Calculations on trigonal ordered Si$_{1.5}$Ge$_{0.5}$C (P3m1, No. 156) with GGA-PBE yield an electronic density of states near the Fermi level (within about 0.2 eV) of 0.249 states/eV per atom.
Calculations on SrTi2ZrO6 (P4/mmm) with LDA yield an electronic density of states near the Fermi level (within about 0.2 eV) of 0.477 states/eV per atom.
With GGA-PBE, we obtain for B2 AgLa (under biaxial strain of -1% in the (001) plane) an electronic density of states near the Fermi level (within about 0.2 eV) of 1.100 states/eV per atom, an average electron speed at the Fermi level of 4.392 10⁵ m/s, an E$_{strained}$ − E$_{unstrained}$ of 0.813 meV/atom and a mean in-plane stress σ$_∥$ (positive = tensile) of -0.333 GPa.
With SCAN, we obtain for rutile molybdenum dioxide (P4$_2$/mnm, No. 136) an electronic density of states near the Fermi level (within about 0.2 eV) of 0.197 states/eV per atom, a spin polarization near E$_F$ of 100 % and a maximum local spin moment of 1.854 Bohr magnetons.